When Mo substituting for Al at the Σ5 (310)[001] symmetric tilt grain boundary in θ-CuAl2 (substituting on the most compressed Al site, one solute atom per 0.91 nm²) is calculated with DFT (r2SCAN) (remark: not checked against measurements), the solute segregation energy, referenced to a substitutional site in bulk CuAl$_{2}$ (negative values favour segregation) is 0.41 eV. When θ-CuAl$_{2}$(001) (Al-terminated)/α-quartz SiO$_{2}$(0001) (O-terminated) CSL interface with Ni in place of Cu (solute replacing the most compressed Cu atom, one per 1.08 nm², 3:5 surface-cell coincidence, 15° rotation, strain on SiO$_{2}$ 3.5% and -0.4%) is calculated with DFT (r2SCAN) (remark: not checked against measurements; an idealized interface, with no sites tried inside the SiO2; the partner has distorted), the solute segregation energy, referenced to a substitutional site in bulk CuAl$_{2}$ (negative values favour segregation) is -0.22 eV. When Mn substituting for Al at the coincidence θ-CuAl$_{2}$–TaN interface (Al-terminated CuAl$_{2}$(001), N-terminated WC-type TaN(0001)) (1 solute per 1.08 nm², 3:15 surface unit cell match, twist angle 15°, TaN strain 0.1% and -3.7%) is calculated with DFT (r2SCAN) (remark: not checked against measurements; an idealized interface, with no sites tried inside the TaN), the lowest segregation energy, referenced to a substitutional site in bulk CuAl$_{2}$ (negative values favour segregation) is -0.56 eV.